DFT results

- 2H-aluminum nitride, Ca_{Al}–Zn_{Al} pair, charge -1, spin 1/2, about Cs symmetry, nucleus: Ca with 5 N at 2.18 to 2.89 Å, part of the defect, 2.19 Å from the atom with the most spin: PBEsol on HSE06 geometries (remark: the isotropic part lacks core polarization) isotropic ⁴³Ca hyperfine coupling a -0.12 MHz, anisotropic ⁴³Ca hyperfine constant b (A∥ = a + 2b) -6.96 MHz
- alpha-alumina, Ca_{Al}–Cu_{i} pair, charge +1, spin 1/2, about C1 symmetry, nucleus: Ca with 6 O at 2.06 to 2.31 Å, part of the defect, 3.86 Å from the atom with the most spin: HSE06 (remark: the isotropic part lacks core polarization) isotropic ⁴³Ca hyperfine coupling a -0.90 MHz, anisotropic ⁴³Ca hyperfine constant b (A∥ = a + 2b) -0.34 MHz